DFT results

When substitutional Se on the N site at the (111) intrinsic stacking fault in GaN (gallium mononitride) (space group F4̄3m) (q = +1) is calculated with PBEsol on r2SCAN geometries (remark: not checked against measurements), the dopant segregation energy at the site closest to the fault plane, taken from the side of the polar fault with the lower dopant energy, negative values meaning segregation is favored is 0.159 eV and the dopant segregation energy at the most favorable site near the fault, taken from the side of the polar fault with the lower dopant energy, negative values meaning segregation is favored is -0.032 eV.